optB86b-vdW gives Na2AsPS4 (P1) (-1% uniaxial strain along [001]) an average volume per atom of 22.5 Å³ per atom. DFT-r2SCAN gives In2BiLaO6 (Imm2) (remark: without LO-TO splitting) a top zone-centre optical mode of 637 1/cm.